First-principles data

[MACE-MPA-0 (machine-learned potential)] Mn₂CoZn (F4̄3m): Hill-averaged shear modulus GH = 50.60 GPa, Young's modulus (Voigt–Reuss–Hill average) = 134.9 GPa, C11 = 147.6 GPa, C12 = 127.8 GPa, C44 = 125.2 GPa, polycrystalline Poisson's ratio ν (Hill average) = 0.333
[PBEsol] Na3ScF6 (P21/c), (001) surface, 8.1 Å film: γ_surf = 0.40 J/m^2
[PBEsol+D3(BJ)] MgZnGa (P6̄m2), (112̄0) face, 10.8 Å film: density of states N(E) averaged over approximately EF ± 0.2 eV = 0.463 states/eV per atom
[PBEsol] Cu₃SbS₄ (P4̄3m), magnesium replacing copper, 1 in 12: energy of substitution = -1.72 eV